First-principles data

| Formula | Space group | Method | D(E) averaged from about 0.4 eV below to about 0.4 eV above E_F [states/eV per atom] |
|---|---|---|---|
| W₈Ta₂Nb | C2/m, monoclinic | SOGGA11 | 0.433 |